Calculated properties

orthorhombic Co₂CuO₂S₂ (Imma), -0.5% uniaxial strain parallel to [001]; vdW-DF-cx (remark: doubtful); DOS near E_F (about ±0.4 eV) 0.569 states/eV per atom
monoclinic ordered TiTa₀.₅Nb₀.₅Si₄ (Cm), +0.5% uniaxial strain parallel to [001]; optB88-vdW; DOS near E_F (about ±0.4 eV) 0.397 states/eV per atom
monoclinic Ni₅Pt₂IrSi₈ (Pm), (001) in-plane biaxial strain of +2.4%, no out-of-plane cell relaxation; r2SCAN+rVV10; DOS near E_F (about ±0.4 eV) 0.262 states/eV per atom; total energy per atom referenced to zero strain 19.66 meV/atom; mean in-plane stress σ_∥ (positive = tensile) 9.556 GPa
tetragonal Cu₃Sr₂O₄Br₂ (I4/mmm), -0.5% uniaxial strain parallel to [001]; DFT-PBEsol; DOS near E_F (about ±0.4 eV) 0.251 states/eV per atom; spin polarization P close to the Fermi level 9.97 %; maximum site-projected spin moment 0.458 μB; total energy per atom referenced to zero strain 0.102 meV/atom; uniaxial stress (tension positive) -0.201 GPa
rhombohedral Si₇Ge₃Sn₄ (R3m), under biaxial strain of +3% in the (10-10) plane; DFT-r2SCAN; DOS near E_F (about ±0.4 eV) 0.128 states/eV per atom
tetragonal CrWO₆ (P4cc), at p = 2.5 GPa; DFT-PBEsol (remark: doubtful); DOS near E_F (about ±0.4 eV) 0.091 states/eV per atom
hexagonal Mo₂HfN₃ (P6₃/mmc); DFT-r2SCAN; DOS near E_F (about ±0.4 eV) 0.315 states/eV per atom
hexagonal ZrHf₅N₆ (P-6m2), under biaxial strain of -1% in the (0001) plane; LAK; DOS near E_F (about ±0.4 eV) 0.236 states/eV per atom
orthorhombic Ni₃Co₂Si₁₀ (Immm), -1.5% uniaxial strain parallel to [100]; DFT-PBEsol (remark: doubtful: the average over energy may be far from the value at the Fermi level itself, and can even change the other way); DOS near E_F (about ±0.4 eV) 0.166 states/eV per atom
rhombohedral Ta₃HfO₈ (R-3); DFT-PBEsol; DOS near E_F (about ±0.4 eV) 0.649 states/eV per atom
Zr3VO8 (Pm-3m), at 8 GPa; DFT (LDA); DOS near E_F (about ±0.4 eV) 0.211 states/eV per atom; spin polarization P close to the Fermi level 99.40 %; maximum site-projected spin moment 1.013 μB
hexagonal SrLi₄ (P6₃/mmc), +2.4% uniaxial strain parallel to [0001]; DFT-PBE; DOS near E_F (about ±0.4 eV) 0.639 states/eV per atom; total energy per atom referenced to zero strain 0.750 meV/atom; uniaxial stress (tension positive) 0.264 GPa
orthorhombic Fe₃MoLi₄P₄ (Amm2); DFT-PBEsol; DOS near E_F (about ±0.4 eV) 0.527 states/eV per atom; spin polarization P close to the Fermi level -30.33 %; maximum site-projected spin moment 1.278 μB
tetragonal Ni₈CoFe₂Cr (P4/mmm); revPBE; DOS near E_F (about ±0.4 eV) 1.008 states/eV per atom; spin polarization P close to the Fermi level -14.13 %; maximum site-projected spin moment 2.928 μB
trigonal WTa₃C₂ (P-3m1), P-3m1-ordered, unlike-pair fraction 12%; DFT-PBEsol; DOS near E_F (about ±0.4 eV) 0.327 states/eV per atom; energy per atom referenced to the P3m1 atomic arrangement 12.01 meV/atom
hexagonal close-packed Ni, ferromagnetic; DFT-r2SCAN; DOS near E_F (about ±0.4 eV) 1.458 states/eV per atom; spin polarization P close to the Fermi level -79.29 %; maximum site-projected spin moment 0.706 μB; vs experimental value: Ni (fcc, Fm-3m): ordered moment = 0.6 μB (for Ni, 0 K, neutron diffraction)
rhombohedral ordered TiTa₀.₅Nb₀.₅Co₄ (R3m), +1.5% uniaxial strain parallel to [11-20]; DFT-r2SCAN; DOS near E_F (about ±0.4 eV) 1.309 states/eV per atom
IrNi3Si4 (Cc); SCAN; DOS near E_F (about ±0.4 eV) 0.259 states/eV per atom
trigonal ordered Hf₀.₂Ti₀.₈Se₂ (P-3m1), under biaxial strain of -1.6% in the (0001) plane; DFT-PBE (remark: doubtful: the average over energy may be far from the value at the Fermi level itself, and can even change the other way); DOS near E_F (about ±0.4 eV) 0.299 states/eV per atom
trigonal ordered SnWS₃.₅Se₀.₅ (P3m1); DFT-r2SCAN; DOS near E_F (about ±0.4 eV) 0.144 states/eV per atom
rhombohedral Nb₃Ta₄C₇ (R-3m), (0001) in-plane biaxial strain of +3%, no out-of-plane cell relaxation; DFT-PBE; DOS near E_F (about ±0.4 eV) 0.350 states/eV per atom
orthorhombic ordered Hf₀.₂₅Zr₀.₂₅Ti₀.₅Si₂ (Amm2), under biaxial strain of -2% in the (001) plane; SCAN; DOS near E_F (about ±0.4 eV) 0.236 states/eV per atom
orthorhombic NbZr₂HfO₈ (Pmm2), under biaxial strain of +3.6% in the (001) plane; DFT-PBE (remark: doubtful: the average over energy may be far from the value at the Fermi level itself, and can even change the other way); DOS near E_F (about ±0.4 eV) 0.251 states/eV per atom
HfTi3N2 (Pmn21), -1.2% biaxial strain in the (001) plane; DFT-PBEsol; DOS near E_F (about ±0.4 eV) 0.503 states/eV per atom; total energy per atom referenced to zero strain 4.038 meV/atom; mean in-plane stress σ_∥ (positive = tensile) -4.081 GPa
tetragonal HgSn₂Pb₃S₆ (P4mm), at p = 0.5 GPa; DFT-r2SCAN; DOS near E_F (about ±0.4 eV) 0.166 states/eV per atom
monoclinic Al₈Cu₃Pt (C2); DFT-PBEsol; DOS near E_F (about ±0.4 eV) 0.350 states/eV per atom
trigonal NbSi₅C₃Ge₃ (P3m1); DFT (LDA); DOS near E_F (about ±0.4 eV) 0.294 states/eV per atom
orthorhombic TiZr₅N₆ (Pmmm), under biaxial strain of -1% in the (001) plane; DFT-PBEsol; DOS near E_F (about ±0.4 eV) 0.340 states/eV per atom; total energy per atom referenced to zero strain 3.953 meV/atom; mean in-plane stress σ_∥ (positive = tensile) -5.577 GPa
orthorhombic ordered PtGe₀.₅Si₀.₅ (Pmc2₁); DFT-PBE; DOS near E_F (about ±0.4 eV) 0.249 states/eV per atom
hexagonal AlB₂As₃ (P-6m2), at p = 0.5 GPa; DFT (LDA); DOS near E_F (about ±0.4 eV) 0.263 states/eV per atom
trigonal WNbO₄ (P-3m1); SCAN (remark: doubtful); DOS near E_F (about ±0.4 eV) 0.311 states/eV per atom
orthorhombic VWRu₂O₈ (Cmmm), keeping the Hf₂WVO₈ lattice; optB88-vdW; DOS near E_F (about ±0.4 eV) 0.934 states/eV per atom; maximum site-projected spin moment 0.000 μB